First-principles data

Within PBEsol ΔSCF on r²SCAN+rVV10 geometries, a surface Ru atom (bonded to 2 H, 6 Al and 4 Ru; 0.1 Å above the adsorbate-free surface's top heavy atom) beside reacted CoCp2 (split into C10H8Co (on Ru) and 2 × H (on Ru)) on bare RuAl(110) surface (surface coverage 1.00 nm⁻²) (remark: its lab check passed, but had no case like this; other products may be lower) is found to have a ΔBE(Ru 3d5/2) vs. the substrate peak of 0.15 eV.